LiWF6 [Fm-3m], Cl substituting for F, 1 in 24 by r²SCAN -> DOS near E_F (about ±0.4 eV) 0.954 states/eV per atom
Mo6IrCu [Pm-3], copper-site silver, substitution level 1/4 by GAM -> DOS near E_F (about ±0.4 eV) 1.032 states/eV per atom